AuYS2 in P-42_1m | HSE06 | theoretical band gap: 1.43 eV
Co2TiThGe4 in Immm | r²SCAN | density: 8.69 g/cm³ | cohesive energy: 4.97 eV/atom | states at Fermi level: 0.479 per eV per atom
Li2AgAl2 in R-3m | r²SCAN | phonon-limited resistivity at 300 K along the best direction: 5.27 μΩ cm
Ag3Li2 in R-3m | r²SCAN | theoretical band gap: 0.00 eV
SnGaBa in P3m1 | r²SCAN+rVV10, for the best-conducting or the mean polarisation | photon energy at which transitions between bands give an ε2 of 1 for the best-conducting or the mean polarisation: 0.45 eV | energy of the lowest plasmon for the best-conducting or the mean polarisation: 10.79 eV
ZnIr2Ge in Fm-3m | r²SCAN | theoretical band gap: 0.00 eV
LiNbRhIn in F-43m | r²SCAN | volume: 15.7 Å³ per atom
CuSb2Te2I in P-3m1 | r²SCAN | formation energy: -0.09 eV per atom